Calculated properties

When a neutral vacant O site in SnSiO3 (R-3) (30-atom host supercell, chemical potentials taken from the elemental phases) is calculated with HSE (remark: doubtful: it includes the strain energy of another functional's geometry), the defect formation energy is 5.7 eV.
We ran HSE on a neutral Li antisite on the Ca site in CaLiAs (P4/nmm) (24-atom host supercell, chemical potentials taken from the elemental phases) (remark: doubtful: it includes the strain energy of another functional's geometry) and found that its defect formation energy is 2.0 eV.
When a neutral Mo interstitial in ZrMoN2 (P-6m2) (32-atom cell, from the pure elements) is calculated with GGA-PBEsol, the defect formation energy is 4.0 eV.
When a neutral vacant Se site (4-fold site) in InCo4Se8 (F-43m) (26-atom host supercell, chemical potentials taken from the elemental phases) is calculated with r2SCAN+rVV10, the defect formation energy is 1.7 eV.
When a neutral Ga vacancy in Ba3Ga2 (P4/mbm) (40-atom cell, Ba-rich) is calculated with r²SCAN, the defect formation energy is 0.1 eV.
We ran r2SCAN+SOC on a neutral Al vacancy in Ti2WAl (P4/mmm) (32-atom cell, from the pure elements) and found that its defect formation energy is 3.2 eV.
When a neutral vacant Sb site (next to 4 In) in GaIn5As3Sb3 (Cm) (36-atom host supercell, chemical potentials taken from the elemental phases) is calculated with r²SCAN (remark: doubtful), the defect formation energy is 2.2 eV.
We ran r²SCAN on neutral interstitial Pd in Tl2PdNaF6 (I4/mmm) (30-atom host supercell, chemical potentials taken from the elemental phases) and found that its defect formation energy is 1.5 eV.
When a neutral vacant O site (next to 2 Nb) in Nb2Ba3NaO9 (P-3m1) (30-atom host supercell, chemical potentials taken from the elemental phases) is calculated with GGA-PBEsol, the defect formation energy is -0.2 eV.
We ran r2SCAN+rVV10 on a neutral vacant Sc site in orthorhombic perovskite CrScO3 (40-atom host supercell, chemical potentials taken from the elemental phases) (remark: not the ground state; doubtful: it includes the strain energy of another functional's geometry) and found that its defect formation energy is 9.5 eV.
When a neutral vacant N site (site 1 of 2) in Ti4N3 (I4/mmm) (35-site supercell, μ_Ti at the Ti-rich limit) is calculated with GGA-PBEsol, the defect formation energy is 0.2 eV.
When a neutral vacant Ga site in GaZrSc2N (P4/mmm) (40-atom host supercell, chemical potentials taken from the elemental phases) is calculated with GGA-PBEsol, the defect formation energy is 4.0 eV.